Computed values

Ti-N scission by H3PO4 at an oxidized Ti nitride surface (aqueous, cluster model Ti(OH)3-NHTi(OH)3), extra explicit waters: 3, etchant: 1 M, path: new group binds to the metal first by PBE0-D3(BJ)/SMD//B3LYP-D4 (remark: this method missed its lab check; the metal has fewer neighbors than in many solids, so may react far more easily than its film; the metal may hold too few waters; ωB97M-V's barriers on metals are below measured ones; forms with a further bridge, which can be much lower, were left out) -> Gibbs energy of activation at 25 °C taken as the largest increase from the reactants or any preceding minimum 32.4 kJ/mol, log10 k (Eyring, per bond, k in s⁻¹, 25 °C, 1 M etchant) 7.1
H3O⁺-mediated Si–O bond hydrolysis in Si(OH)3–OSi(OH)3 (SiO2 cluster model) in aqueous solution, 3 extra explicit H2O, [etchant] = 1 M, associative pathway by r2SCAN-D4/SMD//B3LYP-D4 (remark: this method missed its lab check; probably too high, as the hydronium must stay beside the bond) -> Gibbs energy of activation at 25 °C taken as the largest increase from the reactants or any preceding minimum 83.6 kJ/mol, log10 k (Eyring, per bond, k in s⁻¹, 25 °C, 1 M etchant) -1.9
the aqueous cleavage of the Si-Ge bond of SiH2(GeH3)-GeH3 (a cluster model of SiGe) by HF2⁻, 3 further explicit waters, etchant at 1 mol/L, an alternative to the lowest path found, associative path by LC-ωPBE-D3(BJ)/SMD//B3LYP-D4 (remark: this method missed its lab check; rough, as a constrained structure stands in for a saddle; ωB97M-V's barriers for Ge and SiGe are far above those from measured etch rates) -> Gibbs energy of activation at 25 °C taken as the largest increase from the reactants or any preceding minimum 102.7 kJ/mol
Si-O hydrolysis of Si(OH)3-OGa(OH)2(H2O)(aq) by H2O (Ga silicate cluster), 3 additional explicit water molecules, pure water, associative mechanism by PBE0-D3(BJ)/SMD//B3LYP-D4 (remark: this method missed its lab check; the metal has fewer neighbors than in many solids, so may react far more easily than its film; the metal may hold too few waters; forms with a further bridge, which can be much lower, were left out) -> Gibbs energy of activation at 25 °C taken as the largest increase from the reactants or any preceding minimum 81.1 kJ/mol, common logarithm of the transition-state theory (TST) rate per bond per second in pure water at 25 °C -1.4
aqueous cleavage of the Si-Si bond of SiH-Si at a corner of a ten-atom cage cut from silicon and capped with H, as on a (111) face (a cluster model of silicon) by F⁻, 3 added explicit waters, c(etchant) = 1 mol/L, associative path instead of the lowest path located by r2SCAN-D4/SMD//B3LYP-D4 (remark: this method missed its lab check; rough, as a constrained structure stands in for a saddle) -> Gibbs energy of activation at 25 °C taken as the largest increase from the reactants or any preceding minimum 109.5 kJ/mol
the aqueous cleavage of the Si-O bond of Si(OH)F2-OSiH3 (a cluster model of SiO2) by HCl, 3 further explicit waters, etchant at 1 mol/L, its parts already together, associative path by PBE0-D3(BJ)/SMD//B3LYP-D4 (remark: this method missed its lab check) -> Gibbs energy of activation at 25 °C taken as the largest increase from the reactants or any preceding minimum 89.3 kJ/mol, decadic logarithm of the Eyring–Polanyi rate per bond in s⁻¹ at 25 °C with the pre-formed etchant complex at 1 mol dm⁻³ -2.9
aqueous cleavage of the Si-O bond of SiH(OSiH3)2-OSiH3 (a cluster model of hydrogen silsesquioxane) by acid hydrolysis with H3O⁺, 3 added explicit waters, c(etchant) = 1 mol/L, associative path instead of the lowest path located by ωB97M-V/C-PCM//B3LYP-D4 (remark: this method missed its lab check; probably too high, as the hydronium must stay beside the bond) -> Gibbs energy of activation at 25 °C taken as the largest increase from the reactants or any preceding minimum 91.8 kJ/mol
Si-Si bond cleavage in SiH(SiH3)2-SiH3 (a cluster model of silicon) by H2F3⁻ in aqueous solution, 3 added explicit waters, c(etchant) = 1 mol/L, direct no-adduct path instead of the lowest path located by r2SCAN-D4/SMD//B3LYP-D4 (remark: this method missed its lab check) -> Gibbs energy of activation at 25 °C taken as the largest increase from the reactants or any preceding minimum 111.4 kJ/mol
the aqueous cleavage of the Si-N bond of Si(NHSiH3)2(NH2)-NHSiH3 (a cluster model of silicon nitride) by F⁻, 3 further explicit waters, etchant at 1 mol/L, associative path by ωB97M-V/C-PCM//B3LYP-D4 (remark: this method missed its lab check; ωB97M-V's Si-N barriers are far below those from measured etch rates) -> Gibbs energy of activation at 25 °C taken as the largest increase from the reactants or any preceding minimum 80.3 kJ/mol, log10 k (Eyring, per bond, k in s⁻¹, 25 °C, 1 M etchant) -1.3
aqueous reaction Si(OH)3-NH2 + NH2O⁻ (Si–N scission, SiN_x cluster model), 3 added explicit waters, c(etchant) = 1 mol/L, associative path instead of the lowest path located by r2SCAN-D4/SMD//B3LYP-D4 (remark: this method missed its lab check; ωB97M-V's Si-N barriers are far below those from measured etch rates) -> Gibbs energy of activation at 25 °C taken as the largest increase from the reactants or any preceding minimum 53.7 kJ/mol
the aqueous cleavage of the Ga-Sb bond of Ga(OH)2(H2O)-SbH2 (a cluster model of GaSb) by HF, 3 further explicit waters, etchant at 1 mol/L, an alternative to the lowest path found, direct path with no adduct by r2SCAN-D4/SMD//B3LYP-D4 (remark: this method missed its lab check; the metal has fewer neighbors than in many solids, so may react far more easily than its film; the metal may hold too few waters; ωB97M-V's barriers on metals are below measured ones) -> Gibbs energy of activation at 25 °C taken as the largest increase from the reactants or any preceding minimum 114.5 kJ/mol
oxidative attack of Br2 on the Ge–Te bond of the GeH2(OH)–TeGeH3 cluster model of GeTe in water, +3 explicit H₂O, c(etchant) = 1 mol/L, stepwise oxidation, alternative to the most favorable path found by LC-ωPBE-D3(BJ)/SMD//B3LYP-D4 (remark: this method missed its lab check; rough, as a constrained structure stands in for a saddle) -> Gibbs energy of activation at 25 °C taken as the largest increase from the reactants or any preceding minimum 43.8 kJ/mol